Calculated properties

We ran scattering in proportion to the density of states in r2SCAN with spin-orbit coupling on In2TeSe4 [I4/m] (temperature: 300, doping: 20) and found that its thermopower at 300 K for electron doping of 10²⁰ cm⁻³ in the DOS scattering model is -43 uV/K and its S (p = 10²⁰ cm⁻³, T = 300 K, τ⁻¹ ∝ DOS) is 321 uV/K.